Simulation summary

| crystal | space group | functional | remark | formation energy from the elements [eV atom⁻¹] |
|---|---|---|---|---|
| GaAl₃Sc₄In₂Y₂N₁₂ | C2, no. 5 | PBEsol | doubtful: it includes the strain energy of another functional's geometry | -1.2 |
| ZrHf₂GeSi₂N₈ | C2, no. 5 | r2SCAN+rVV10 | doubtful: it includes the strain energy of another functional's geometry | -1.4 |